formation of Al(N(CH3)2)3Cl* and NiCl* from Al(N(CH3)2)3* and NiCl2* on the Al/Ni termination of NiAl(110) by optB88-vdW//rev-vdW-DF2 (remark: this method puts whole depositions too far uphill) -> reaction energy with each species adsorbed separately 0.19 eV
Ni4Ti3 (R-3), after r2SCAN structural relaxation by LAK -> Sharvin conductance per unit area through the (0001) plane 0.503 ×10¹⁵ S/m², Sharvin conductance per unit area through the (10-10) plane 0.377 ×10¹⁵ S/m², Sharvin conductance per unit area through the (11-20) plane 0.374 ×10¹⁵ S/m², Sharvin conductance per unit area through the (10-11) plane 0.476 ×10¹⁵ S/m²
gas-phase dissociation c-C5HF7 → C5F7 (SMILES FC1=[C]C(F)(F)C(F)(F)C1(F)F) + H, parent molecule: 1,3,3,4,4,5,5-heptafluorocyclopentene by ωB97M-V//ωB97X-D3(BJ) (remark: not checked against measurements) -> BDE(0 K) 5.13 eV
alpha-ThSi2-type LaSi2 by r2SCAN + SOC + Boltzmann transport (remark: the same calculation in r2SCAN missed its lab check) -> ρph along the a axis at 673 K 52.8 μΩ·cm, electron-phonon resistivity at 673 K along [001] 56.4 μΩ·cm, direction-averaged phonon-limited resistivity at 673 K 54.0 μΩ·cm
OH-covered monoclinic HfO2(-111) (2.3 terminal OH nm⁻², 2.3 bridging OH nm⁻²), band of the C-F stretch of CF bonded to C and two F (mixed with the skeletal bend at C bonded to C and three F; one mode per cell) at the reacting site after the step OH* + CF3COOH → O2CCF3* + H2O, A_cell = 1.3 nm² by rev-vdW-DF2 (remark: such values missed their lab check in r2SCAN+rVV10; the product may have lower forms) -> harmonic frequency 1150 cm^-1
oxygen vacancy in amorphous indium–zinc oxide (In:Zn atomic ratio 1:3), model 2 (153 atoms/cell), Fermi level at EC, reservoir ½O2 by DD-PBE0 (remark: a learned potential made the glass; not checked against measurements) -> combined formation (lowest) and long-range migration energy, E_f + Eb, in the +2 charge state 3.75 eV
amorphous form of InGaZnO4, Zn atom (bonded to 4 O and 1 H; to 4 O without the defect; 1.82 Å from the defect) at an O vacancy holding one H (charge +1; as H on metal; the missing O was bonded to 1 Ga and 2 Zn; nearest metals Zn at 1.8 Å, Zn at 2.6 Å, Ga at 3.5 Å, Zn at 3.6 Å and Zn at 3.6 Å) by LAK on r2SCAN geometries (remark: such values missed their lab check; a learned potential made the glass; includes a lasting rearrangement of the glass) -> C_Q(⁶⁷Zn) -19.7 MHz
amorphous indium gallium oxide with an atomic In:Ga ratio of 1:5, Ga atom (bonded to 5 O at 1.90 to 1.98 Å), defect-free, melt-quenched sample 1 by HSE06 on r2SCAN geometries (remark: such values missed their lab check; a learned potential made the glass) -> ⁷¹Ga NMR quadrupolar coupling parameter C_Q 13.9 MHz
TiN/AlN/TiN stack in short circuit ((0001)-oriented wurtzite film, Ti-terminated (111) electrodes), 10 cation monolayers, single-domain state, abrupt contacts to rs-TiN strained onto the film by r2SCAN+rVV10 (remark: this method missed its lab check; sensitive to spin; includes any change in the interface's bonding) -> switching-induced shift of the electron injection barrier (P away from minus toward the electrode) -0.41 eV, electron barrier for polarization away from the electrode minus that for polarization toward it, with the difference scaled to a thick film -0.41 eV, effective screening length λ_eff -0.013 Å
the gas-phase dissociative electron attachment e⁻ + Ir(MeCp)(cod) → Ir(cod) + MeCp⁻, cod: 1,5-cyclooctadiene by r2SCAN-D4//ωB97X-D3(BJ) (remark: not checked against measurements) -> thermodynamic energy threshold E_thr at 0 K 3.24 eV
tetragonal (P42/nmc) Hf0.5Zr0.5O2:Mg with Mg at a cation-site fraction of 3.12% and compensating V_O at an O-site fraction of 1.56%, film constrained in plane to the (111) net of the polar phase, biaxially strained by -1%, own lowest-energy orientation, alloy modeled by one Zr16Hf15MgO63 SQS by HSE06 on r2SCAN+rVV10 geometries (remark: not checked against measurements; the tetragonal cell is distorted, and is tetragonal only on average) -> highest occupied electronic level measured from that of the polar Pca2_1 film, with energies lined up at the anions -0.08 eV, conduction band minimum relative to that of the polar Pca21 film (aligned at the anions) 0.32 eV
Sr-doped antipolar orthorhombic Pbca ZrO2 with 3.12% Sr on the cation sites and 1.56% charge-compensating O vacancies on the O sites, film constrained in plane to the (111) net of the polar phase, biaxially strained by +3%, own lowest-energy orientation, alloy modeled by one Zr31SrO63 SQS by DFT (r2SCAN) (remark: not checked against measurements) -> relative energy with respect to the ferroelectric Pca2_1 film 8.5 meV per formula unit
silylated α-cristobalite SiO2(101) (OSiMe3 coverage 2.4 nm⁻², OH coverage 2.4 nm⁻²), band of the Si-O stretch of OH bonded to Si (mixed with the motion of the slab's own bonds; 4 modes per cell), A_cell = 1.6 nm² by rev-vdW-DF2 (remark: such values missed their lab check in r2SCAN+rVV10; one of several forms of this termination) -> harmonic band position averaged over modes with intensities as weights 930 cm^-1
wurtzite AlN with Ca on 8.33% of the cation sites and Hf on 8.33% of the cation sites, (0001) film at -1% biaxial strain, one quasi-random Al40Ca4Hf4N48 cell, single domain by DFT (LDA) (remark: not checked against measurements) -> second-order elastic constant C11 335 GPa, second-order elastic constant C12 153 GPa, second-order elastic constant C13 126 GPa, second-order elastic constant C33 302 GPa, second-order elastic constant C44 91 GPa
Si(100)-p(2×2) + 0.8 HCl/nm², adsorbed on the bare buckled-dimer surface, A = 1.18 nm² per surface cell by HSE06//r2SCAN+rVV10 (remark: r2SCAN+rVV10 missed its lab check on level shifts) -> VBM position of the slab on the absolute vacuum scale -5.62 eV, CBM of the slab vs. vacuum -4.71 eV
the gas-phase dissociative ionization e⁻ + SnMe3Cl → SnMe3⁺ + Cl + 2 e⁻ by r2SCAN-D4//ωB97X-D3(BJ) (remark: not checked against measurements) -> thermodynamic energy threshold E_thr at 0 K 10.62 eV
transfer of one C atom from CH2C* to the Si/Ti-terminated C54-TiSi2(131) surface (axes a < b < c) to give CH2* and C* by harmonic transition-state theory on RPBE//rev-vdW-DF2 (remark: the surface itself rearranges) -> log10 of the reverse rate constant in s⁻¹ at 300 °C, per site at unit coverages 2.6
β-Ga2O3 (C2/m), nitrogen at the oxygen position, N off-center from the threefold O site adjoining two tetrahedrally coordinated Ga, charge state +1, at 1×10²⁰ defects cm⁻³, excluding scattering by free carriers, a axis longest and b axis shortest by PBEsol (partly with r2SCAN force constants) + T-matrix and Boltzmann transport (remark: the same calculation in r2SCAN missed its lab check on dopants that give free carriers; the defect's scattering is probably a little low) -> κL along a at room temperature 11.7 W/m·K, lattice contribution to the thermal conductivity along [010] at room temperature 18.7 W/m·K, lattice thermal conductivity perpendicular to the ab plane at room temperature 15.1 W/m·K
amorphous In-Ga-Zn oxide (In:Ga:Zn = 1:3:2), In atom (bonded to 6 O; 3.53 Å from the defect) at interstitial H (charge +1; as a hydroxyl; nearest metals Ga at 2.5 Å, Ga at 2.6 Å, In at 2.9 Å, In at 3.3 Å and Zn at 3.5 Å) by DFT (r2SCAN) (remark: not checked against measurements; a learned potential made the glass; without the cell's charged background, about 0.2 eV higher per unit of positive charge; with the core hole its sign may differ) -> In 1s binding energy shift without final-state effects, relative to the In average in the defect-free film -0.01 eV, initial-state In 1s core-level binding energy shift relative to the same atom in the defect-free structure -0.01 eV
Cl-loss channel forming LaCl2(NH3)⁻ in DEA to gaseous LaCl3(NH3) by PBE0-D3(BJ)//ωB97X-D3(BJ) (remark: not checked against measurements) -> thermodynamic energy threshold E_thr at 0 K 4.73 eV
3C-SiC (F-43m), interstitial carbon, 3C polytype, charge 0, spin 1, about D2d symmetry, nucleus: C with 4 Si at 1.85 to 1.90 Å, 2.75 Å from the atom with the most spin, mean of 8 alike by r2SCAN on HSE06 geometries -> integrated spin magnetization in the atom's Voronoi volume 0.030 electrons
gas-phase dissociation Hacac → CH3C(CH)OH + CH3CO, parent molecule: acetylacetone (enol) by PBE0-D3(BJ)//ωB97X-D3(BJ) (remark: not checked against measurements) -> BDE(0 K) 4.75 eV
(110)-oriented α-PdCl2, reaction Pd(TMEDA)* + 2 Cl* → Pd vacancy + PdCl2(TMEDA)(g) (TMEDA = tetramethylethylenediamine) at a top Pd atom (originally bonded to 4 Cl), A = 1.55 nm² per surface cell by RPBE//r2SCAN+rVV10 (remark: not checked against measurements) -> desorption energy of the etching product 0.42 eV
gaseous AuMe3(thf), thf: tetrahydrofuran by PBE0-D3(BJ) -> r_min(Au–C), centre to ligand 2.007 Å, longest Au–C coordination distance at the Au center 2.102 Å, Au-L bond length (L bound through O) 2.222 Å, intrinsic atomic orbital charge on the central Au 0.96 e, Q_Bader of the central Au 0.51 e
AlTa2C (P6_3/mmc), hydrogen hopping between interstitial positions, at the energy maximum along the (001) in-plane migration path, 2 Al and 1 Ta around H by DFT (r2SCAN) (remark: rough, from a coarse k-mesh) -> Ω_rel 1.0 Å³
subsurface C_i beneath Co/Si-terminated CoSi(100), C in its lowest-energy position at depths up to 2.15 Å, 1.3 atoms nm⁻² by rev-vdW-DF2 (remark: this method missed its lab check on pure metals) -> ΔE relative to on-surface C 0.64 eV
reaction SiH3I(g) + e⁻ → SiH3⁺(g) + I(g) + 2e⁻ by PBE0-D3(BJ)//ωB97X-D3(BJ) (remark: not checked against measurements) -> thermodynamic energy threshold E_thr at 0 K 11.33 eV
cubic perovskite NbSrO3, after r2SCAN structural relaxation by DFT-PBEsol -> ρ₀λ figure of merit in the constant-mean-free-path approximation 14.8 ×10⁻¹⁶ Ω m²
gas-phase dissociation ReO(NMe2) → ReO + NMe2 by PBE0-D3(BJ)//ωB97X-D3(BJ) (remark: not checked against measurements; a ground state's spin is unsure; lacks the spin-orbit correction) -> BDE(0 K) 3.95 eV
gaseous BCl2(NMe3)⁻, singlet, in loosely held pieces, anion of: dichloro(trimethylamine)boron by ωB97X-D3(BJ) -> closest B-Cl distance 1.886 Å, d(B–N) 4.465 Å
InP (space group F-43m) doped with 7.3×10²⁰ cm⁻³ Te occupying 3.7% of the P sublattice, neutral dopants in a periodic supercell, lattice constants fixed at the undoped r2SCAN+rVV10 values, without SOC by HSE06 on r2SCAN geometries (remark: not checked against measurements) -> root-mean-square matrix element for electron scattering by dopants, multiplied by the cell volume, at wavevector transfer 0.62 Å⁻¹ and 0.83 eV from the band edge 34 eV Å³
Cl on O's site in amorphous In-Zn oxide (In:Zn = 1:2), mean over sites by HISS (remark: a learned potential made the glass; not checked against measurements; some of its traps are shallow in r2SCAN, and may ionise in a larger cell) -> charge-state transition level (-1/+1) under the CBM -0.63 eV